| compound | symmetry | system | functional | remark | result |
|---|---|---|---|---|---|
| Sr$_{2}$CuGe$_{2}$O$_{7}$ | P-42$_{1}$m, no. 113 | (100) face, film thickness 4.1 Å | PBEsol+DMFT | - | maximum dynamically screened moment of a d shell in the paramagnetic state 0.953 Bohr magnetons; maximum instantaneous local moment of a d shell 0.987 Bohr magnetons |
| Ti$_{2}$TaZn$_{6}$ | P6/mmm, no. 191 | (10-10) face, film thickness 18.9 Å | PBEsol+DMFT | - | maximum dynamically screened moment of a d shell in the paramagnetic state 0.623 Bohr magnetons; maximum instantaneous local moment of a d shell 1.820 Bohr magnetons; ratio of the quasiparticle effective mass to the band mass 1.360 |
| Ti$_{2}$Mn$_{2}$VNiAl$_{2}$ | P-4m2, no. 115 | - | PBEsol+DMFT | - | maximum dynamically screened moment of a d shell in the paramagnetic state 1.966 Bohr magnetons; maximum instantaneous local moment of a d shell 2.669 Bohr magnetons; ratio of the quasiparticle effective mass to the band mass 2.653 |
| FeNi2 | P-62m | neutral Fe vacancy (site 1 of 2), 27-atom cell | PBEsol+DMFT | - | maximum dynamically screened moment of a d shell in the paramagnetic state 2.567 Bohr magnetons; maximum instantaneous local moment of a d shell 2.779 Bohr magnetons |
| WMoGe4 | P4/mmm | - | PBEsol+DMFT | - | maximum dynamically screened moment of a d shell in the paramagnetic state 0.019 Bohr magnetons; maximum instantaneous local moment of a d shell 1.710 Bohr magnetons; ratio of the quasiparticle effective mass to the band mass 1.039 |
| AuCrTe$_{2}$ | R-3m, no. 166 | (11-20) face, film thickness 5.9 Å | PBEsol+DMFT | - | maximum dynamically screened moment of a d shell in the paramagnetic state 3.988 Bohr magnetons; maximum instantaneous local moment of a d shell 4.123 Bohr magnetons |
| Ru$_{2}$RhCo$_{5}$ | P3m1, no. 156 | substitutional nickel impurity at the cobalt site (Ni$_{\mathrm{Co}}$) (next to 12 Co), 20% Ni-doped | PBEsol+DMFT | - | maximum dynamically screened moment of a d shell in the paramagnetic state 0.958 Bohr magnetons; maximum instantaneous local moment of a d shell 1.693 Bohr magnetons |
| Ba$_{3}$CaRu$_{2}$O$_{9}$ | P6$_{3}$/mmc, no. 194 | substitutional molybdenum impurity at the ruthenium site (Mo$_{\mathrm{Ru}}$), substitution level 1/4 | PBEsol+DMFT | not the ground state | maximum dynamically screened moment of a d shell in the paramagnetic state 1.633 Bohr magnetons; maximum instantaneous local moment of a d shell 2.169 Bohr magnetons |
| Ir3Cu | P4/mmm | Rh substituting for Ir (next to 12 Ir), 8.33% Rh | PBEsol+DMFT | - | maximum dynamically screened moment of a d shell in the paramagnetic state 0.065 Bohr magnetons; maximum instantaneous local moment of a d shell 1.291 Bohr magnetons |
| RuFeAl$_{2}$ | Fm-3m, no. 225 | (110) face, film thickness 4.1 Å | PBEsol+DMFT | - | maximum dynamically screened moment of a d shell in the paramagnetic state 2.246 Bohr magnetons; maximum instantaneous local moment of a d shell 2.520 Bohr magnetons |
| NbVAl$_{2}$ | P4/mmm, no. 123 | substitutional chromium impurity at the vanadium site (Cr$_{\mathrm{V}}$), 25% Cr-doped | PBEsol+DMFT | - | maximum dynamically screened moment of a d shell in the paramagnetic state 2.799 Bohr magnetons; maximum instantaneous local moment of a d shell 3.262 Bohr magnetons |
| CdMnBr$_{4}$ | R-3m, no. 166 | substitutional iron impurity at the manganese site (Fe$_{\mathrm{Mn}}$), substitution level 1/4 | PBEsol+DMFT | - | maximum dynamically screened moment of a d shell in the paramagnetic state 4.876 Bohr magnetons; maximum instantaneous local moment of a d shell 4.888 Bohr magnetons |
| hexagonal Gd$_{2}$O$_{3}$ | P-3m1, no. 164 | substitutional molybdenum impurity at the gadolinium site (Mo$_{\mathrm{Gd}}$), substitution level 1/12 | PBEsol+DMFT | - | maximum dynamically screened moment of a d shell in the paramagnetic state 2.725 Bohr magnetons; maximum instantaneous local moment of a d shell 2.908 Bohr magnetons |
| Nb$_{5}$W$_{4}$Mo | P4/mmm, no. 123 | (110) face, film thickness 4.5 Å | PBEsol+DMFT | - | maximum dynamically screened moment of a d shell in the paramagnetic state 0.197 Bohr magnetons; maximum instantaneous local moment of a d shell 1.806 Bohr magnetons; ratio of the quasiparticle effective mass to the band mass 1.076 |
| Co3Ni | P63/mmc | neutral Ni vacancy, 24-atom cell | PBEsol+DMFT | - | maximum dynamically screened moment of a d shell in the paramagnetic state 0.989 Bohr magnetons; maximum instantaneous local moment of a d shell 1.672 Bohr magnetons |
| MnFe | R-3m, no. 166 | (11-20) face, film thickness 6.1 Å | PBEsol+DMFT | - | maximum dynamically screened moment of a d shell in the paramagnetic state 3.106 Bohr magnetons; maximum instantaneous local moment of a d shell 3.399 Bohr magnetons |
| Mg$_{2}$VO$_{4}$ | Fd-3m, no. 227 | - | PBEsol+DMFT | - | maximum dynamically screened moment of a d shell in the paramagnetic state 0.970 Bohr magnetons; maximum instantaneous local moment of a d shell 1.526 Bohr magnetons |
| HFeO$_{2}$ | P1, no. 1 | - | PBEsol+DMFT | - | maximum dynamically screened moment of a d shell in the paramagnetic state 4.714 Bohr magnetons; maximum instantaneous local moment of a d shell 4.740 Bohr magnetons |
| LiBa$_{2}$RuO$_{6}$ | Fm-3m, no. 225 | - | PBEsol+DMFT | - | maximum dynamically screened moment of a d shell in the paramagnetic state 0.449 Bohr magnetons; maximum instantaneous local moment of a d shell 1.744 Bohr magnetons; ratio of the quasiparticle effective mass to the band mass 1.240 |
| Ru3Co5Si8 | R3 | Ga substituting for Co (next to 7 Si), 1 in 10 | PBEsol+DMFT | - | maximum dynamically screened moment of a d shell in the paramagnetic state 0.210 Bohr magnetons; maximum instantaneous local moment of a d shell 1.400 Bohr magnetons |
| LiSr$_{3}$Ru$_{2}$O$_{9}$ | P-3, no. 147 | - | PBEsol+DMFT | - | maximum dynamically screened moment of a d shell in the paramagnetic state 1.258 Bohr magnetons; maximum instantaneous local moment of a d shell 2.037 Bohr magnetons |
| CaMnRhP2 | I-4m2 | (100) surface, 3.9 Å film | PBEsol+DMFT | - | maximum dynamically screened moment of a d shell in the paramagnetic state 3.466 Bohr magnetons; maximum instantaneous local moment of a d shell 3.610 Bohr magnetons |
| Ti$_{4}$As$_{3}$ | I-43d, no. 220 | - | PBEsol+DMFT | - | maximum dynamically screened moment of a d shell in the paramagnetic state 0.188 Bohr magnetons; maximum instantaneous local moment of a d shell 1.655 Bohr magnetons |
| Co$_{8}$Cu | I4/mmm, no. 139 | - | PBEsol+DMFT | - | maximum dynamically screened moment of a d shell in the paramagnetic state 0.918 Bohr magnetons; maximum instantaneous local moment of a d shell 1.660 Bohr magnetons |